Q: What does r2SCAN ΔSCF on r2SCAN+rVV10 geometries give for a C atom (in CHO; bonded to H and O, and to Co of the surface) of reacted HCOOH (split into OH (on Si) and CHO (on Co and Si)) on (111)-oriented CoSi<sub>2</sub> with a bare surface ending in the atomic planes Si, Co, Si (coverage 0.91 × 10¹⁴ cm⁻²) (remark: its lab check passed, but had no case like this; other products may be lower)?
A: The C 1s core-electron binding energy (CEBE) from E<sub>F</sub> on a scale anchored to one measured line is 284.86 eV.

Q: What does r2SCAN ΔSCF on r2SCAN+rVV10 geometries give for a C atom (in C9H24HfN3; bonded to 2 H, N and C; one of 3 alike) of the adsorbed product of the step Hf(NEtMe)4 → Hf(NEtMe)3* + NEtMe* on bare Si(100) p(2×2) surface with tilted dimers (coverage 0.85 × 10¹⁴ cm⁻²) (remark: its lab check passed, but had no case like this; the product may have lower forms)?
A: The C 1s XPS peak position on a binding-energy scale zeroed at the adsorbate-free surface's vacuum level and calibrated with one measured line is 290.98 eV.

Task: estimate the r2SCAN ΔSCF on r2SCAN+rVV10 geometries result for a C atom (bonded to 3 H and C) of intact adsorbed Pt(MeCp)Me3 on clean Ru(0001) surface (coverage 0.99 × 10¹⁴ cm⁻²) (remark: its lab check passed, but had no case like this; partly dissociated, with a bond stretched by over 18%; at best metastable, as a reacted form is lower).
Answer: C 1s core-electron binding energy (CEBE) from E<sub>F</sub> on a scale anchored to one measured line 285.00 eV

Task: estimate the PBEsol ΔSCF on r2SCAN+rVV10 geometries result for a C atom (bonded to 2 H, C and Zn) of intact adsorbed ZnEt2 on clean monoclinic HfO<sub>2</sub>(-111) surface (coverage 0.76 × 10¹⁴ cm⁻²) (remark: its lab check passed, but had no case like this).
Answer: C 1s XPS peak position on a binding-energy scale zeroed at the adsorbate-free surface's vacuum level and calibrated with one measured line 288.98 eV

Q: What does r2SCAN ΔSCF on r2SCAN+rVV10 geometries give for a C atom (in C8H21HfO4; bonded to 2 H, O and C; C-O 1.45 Å, C-C 1.51 Å) of reacted Hf(OEt)4 (turned into C8H21HfO4 (with H from the slab, on O)) on α-cristobalite SiO<sub>2</sub>(101) surface with 4.9 single silanol groups per nm² (coverage 0.61 × 10¹⁴ cm⁻²) (remark: its lab check passed, but had no case like this; other products may be lower)?
A: The C 1s XPS peak position on a binding-energy scale zeroed at the adsorbate-free surface's vacuum level and calibrated with one measured line is 292.14 eV.

Q: What does r2SCAN ΔSCF on r2SCAN+rVV10 geometries give for a C atom (in C2H6FSi; bonded to 3 H and Si; one of 2 alike) of reacted SiMe3F (split into C2H6FSi (on Al and O) and CH3 (on Al)) on bare (0001) surface of α-Al<sub>2</sub>O<sub>3</sub> (coverage 0.73 × 10¹⁴ cm⁻²) (remark: its lab check passed, but had no case like this; other products may be lower)?
A: The C 1s XPS peak position on a binding-energy scale zeroed at the adsorbate-free surface's vacuum level and calibrated with one measured line is 289.53 eV.

Q: What does PBEsol ΔSCF on r2SCAN+rVV10 geometries give for a C atom (in C10H24MoN3; bonded to N and 3 C; one of 2 alike) of the adsorbed product of the step N-H* + Mo(NtBu)2(NMe2)2 → N-Mo(NtBu)2(NMe2)* + HNMe2 on β-Si3N4(0001) with 6.0 NH2 and 6.0 NH per nm² (coverage 0.67 per nm²) (remark: its lab check passed, but had no case like this; the product may have lower forms)?
A: The C 1s XPS peak position on a binding-energy scale zeroed at the adsorbate-free surface's vacuum level and calibrated with one measured line is 290.30 eV.

Q: What does RPBE ΔSCF on r2SCAN+rVV10 geometries give for a C atom (bonded to 3 H and Si; one of 3 alike) of intact adsorbed SiMe3(OMe) on (2×2) phase of fcc-site O on Ir(111) at 1/4 ML coverage (coverage 0.98 × 10¹⁴ cm⁻²) (remark: its lab check passed, but had no case like this; a bond of the surface opens; the hole is probably overscreened in this small cell)?
A: The C 1s core-electron binding energy (CEBE) from E<sub>F</sub> on a scale anchored to one measured line is 284.52 eV.